Formula & Space group & Theory & Energy of mixing from KI and KBr in the Fm-3m structure [meV/atom] \\
\hline
ordered KI0.75Br0.25 & Pm-3m, No. 221 & GGA-PBE & 11.13 \\